Simulation summary

* hexagonal MoTe₂ [P-6m2, hexagonal], V_Mo defect, 2h site at (1/3, 2/3, 0.32): r2SCAN+rVV10 with HSE06 band edges (remark: further charges may be stable) transition level above valence band (+2/0) 0.41 eV, transition level below conduction band (+2/0) 0.87 eV, transition level above valence band (0/-1) 0.74 eV, transition level below conduction band (0/-1) 0.53 eV, transition level above valence band (-1/-2) 0.97 eV, transition level below conduction band (-1/-2) 0.31 eV
* monoclinic HfO2 [P21/c], Ba on Hf's site next to interstitial F: DFT (r2SCAN) (remark: Ba_Hf–F_i can rearrange into a lower defect; the host may rearrange around Ba_Hf(0); the host may rearrange around F_i(0); F_i can rearrange into a lower defect) binding energy (positive if they attract) (Ba_Hf(0) + F_i(0) → Ba_Hf–F_i(0)) 1.51 eV
* orthorhombic HoCuS₂(001) [Pnma, orthorhombic], Cu-terminated, with a half layer of S and 2 Ho beneath, from the bulk band edges: hybrid DFT (HSE06) (remark: 4f levels left out) electron affinity 3.5 eV
* InAsSe3 [C2/m], Se on As's site, in the growth that favours it most: r2SCAN+rVV10 with HSE06 band edges (remark: further charges may be stable) formation energy with Fermi level at valence band top (charge +1) 0.65 eV, formation energy with Fermi level at valence band top (charge 0) 0.49 eV, formation energy with Fermi level at valence band top (charge -1) 1.02 eV